Calculated properties

| compound | symmetry | system | method | result |
|---|---|---|---|---|
| Sc2ZrPd | P4/mmm | - | HSE06 | DOS near EF (about ±0.2 eV) 0.705 states/eV per atom; mean Fermi velocity ⟨vF⟩ 4.278 10⁵ m/s |
| monoclinic Rh3PtCu4 | P2/m | - | LAK | DOS near EF (about ±0.2 eV) 0.783 states/eV per atom |
| tetragonal Lu5FeAg4 | P4/mmm | with the lattice vectors of Sc5FeAg4 | r²SCAN | DOS near EF (about ±0.2 eV) 0.525 states/eV per atom |
| trigonal BaHgCu2P2 | P-3m1 | - | OFR2 | DOS near EF (about ±0.2 eV) 0.246 states/eV per atom |
| rhombohedral MgLa2CoO6 | R-3 | - | optB86b-vdW | DOS near EF (about ±0.2 eV) 0.566 states/eV per atom; spin polarization near the Fermi level -99.77 %; maximum local spin moment 0.733 μB |
| cubic ReFeCoGe | F-43m | - | r²SCAN+rVV10 | DOS near EF (about ±0.2 eV) 0.402 states/eV per atom; mean Fermi velocity ⟨vF⟩ 3.363 10⁵ m/s; spin polarization near the Fermi level 83.21 %; maximum local spin moment 1.784 μB |
| tetragonal Au2AlBO4 | I-4 | with the lattice vectors of Ag2AlBO4 | r²SCAN | DOS near EF (about ±0.2 eV) 0.413 states/eV per atom |
| cubic Ti6NiAl | Pm-3 | under biaxial strain of -1% in the (001) plane | optPBE-vdW | DOS near EF (about ±0.2 eV) 1.423 states/eV per atom; E(ε) − E(0) 2.267 meV/atom; mean in-plane normal stress in the tension-positive convention -2.066 GPa |